First-principles data

1. cubic Y2O3 (Ia-3), Hf on Y's site next to a vacancy of O, charge -1, on the Y site with 6 O at 2.25 to 2.33 Å, atom: Hf with 5 O at 2.07 to 2.39 Å, part of the defect: r²SCAN ΔSCF (remark: such values missed their lab check, which had only other elements; the frozen core may make Hf's shifts 10 to 20% too large) core-level Hf 4f binding-energy shift (relative to Hf on Y's site at charge +1) -1.95 eV, initial-state part of the Hf 4f shift (relative to Hf on Y's site at charge +1) -1.20 eV, final-state (screening) part of the Hf 4f shift (relative to Hf on Y's site at charge +1) -0.75 eV
2. bilayer of a-HfO₂ on top of a-In₃GaZn₂O₈, Hf atom (bonded to 7 O at 2.05 to 2.63 Å; 3.5 Å from the defect's centre; 2.4 Å into the amorphous HfO2 from the interface) at an O vacancy (charge +2; 0.4 Å into the amorphous HfO2 from the interface) in a stack: PBEsol ΔSCF on HSE06 geometries (remark: atoms' shifts narrowly missed their lab check; one small model of the interface; includes a wider rearrangement of the stack; atoms move off their sites; the frozen core made Hf's shifts 21% too large in test molecules) core-level Hf 4f binding-energy shift (relative to the same atom without the defect) 0.43 eV, initial-state part of the Hf 4f shift (relative to the same atom without the defect) 0.47 eV, final-state (screening) part of the Hf 4f shift (relative to the same atom without the defect) -0.04 eV
3. lanthanum-doped HfO₂/SiO₂ on (001) silicon, Hf atom (bonded to 6 O at 1.95 to 2.75 Å; 0.3 Å into the amorphous SiO2 from the SiO2/HfO2 interface nearest the channel's upper face) in a stack: PBEsol ΔSCF on HSE06 geometries (remark: atoms' shifts narrowly missed their lab check; one small model of the interface; a final state kept from drawing electrons into an empty level; the frozen core made Hf's shifts 21% too large in test molecules; includes this model's interface dipole) core-level Hf 4f binding-energy shift (relative to the mean line inside the amorphous HfO2) 0.41 eV, initial-state part of the Hf 4f shift (relative to the mean line inside the amorphous HfO2) 0.18 eV, final-state (screening) part of the Hf 4f shift (relative to the mean line inside the amorphous HfO2) 0.23 eV
4. HfSiO₄ (I4₁/amd), vacancy on the O sublattice neighboring Hf-site Y (V_O–Y_Hf), charge +1, atom: Hf with 7 O at 2.05 to 2.38 Å, 2.4 Å from the defect: HSE06 ΔSCF on r²SCAN geometries (remark: such values missed their lab check, which had only other elements; the frozen core may make Hf's shifts 10 to 20% too large) core-level Hf 4f binding-energy shift (relative to the perfect crystal) 0.55 eV
5. HfO₂ on (001)-oriented Ge, Hf atom (bonded to 6 O at 1.95 to 2.40 Å and 1 F at 2.43 Å; bonded to the added F; 2.2 Å into the amorphous HfO2 from the interface) at a Ge dangling bond (backed by three Ge) with added F (charge 0; at the interface) in a stack: PBEsol ΔSCF on HSE06 geometries (remark: atoms' shifts narrowly missed their lab check; one small model of the interface; the frozen core made Hf's shifts 21% too large in test molecules) core-level Hf 4f binding-energy shift (relative to the same atom without the defect) 0.16 eV, initial-state part of the Hf 4f shift (relative to the same atom without the defect) 0.14 eV, final-state (screening) part of the Hf 4f shift (relative to the same atom without the defect) 0.02 eV
6. amorphous HfO2 on amorphous Al2O3, Hf atom (bonded to 1 H at 1.90 Å and 5 O at 2.04 to 2.16 Å; bonded to the added H; 1.5 Å into the amorphous HfO2 from the interface) at an O vacancy with added H (charge +1; 0.5 Å into the amorphous HfO2 from the interface) in a stack: r²SCAN ΔSCF on HSE06 geometries (remark: atoms' shifts narrowly missed their lab check; one small model of the interface; includes a wider rearrangement of the stack; atoms move off their sites; the frozen core made Hf's shifts 21% too large in test molecules) core-level Hf 4f binding-energy shift (relative to the same atom without the defect) -0.11 eV
7. m-HfO₂(010) between Pt(111) electrodes, Hf atom (bonded to 5 O at 1.99 to 2.22 Å, 1 H at 2.31 Å and 1 Pt at 3.00 Å; bonded to the added H; 3.0 Å into the monoclinic HfO2(010) from the electrode's outer plane) at H on O's site (1.7 Å into the monoclinic HfO2(010) from the electrode's outer plane) in a stack: PBEsol ΔSCF on r²SCAN geometries (remark: atoms' shifts narrowly missed their lab check; one small model of the interface; the shift's zero is unsure by a few tenths of an eV; the frozen core made Hf's shifts 21% too large in test molecules) core-level Hf 4f binding-energy shift (relative to the mean line 3 to 5.5 Å from the metal in the monoclinic HfO2(010) without the defect) -0.07 eV, initial-state part of the Hf 4f shift (relative to the mean line 3 to 5.5 Å from the metal in the monoclinic HfO2(010) without the defect) 0.38 eV, final-state (screening) part of the Hf 4f shift (relative to the mean line 3 to 5.5 Å from the metal in the monoclinic HfO2(010) without the defect) -0.45 eV
8. monoclinic HfO₂, O-site C neighboring Hf-site Ba (C_O–Ba_Hf), charge +2, on the O site with 3 Hf at 2.04 to 2.14 Å, atom: Hf with 6 O at 2.06 to 2.22 Å and 1 C at 2.39 Å, 2.3 Å from the defect: HSE06 ΔSCF on r²SCAN geometries (remark: such values missed their lab check, which had only other elements; the frozen core may make Hf's shifts 10 to 20% too large) core-level Hf 4f binding-energy shift (relative to the perfect crystal) 0.44 eV